Calculated properties

HSE06 gives Mg2Si2PSbAs2 (space group C2) a calculated band gap of 1.57 eV.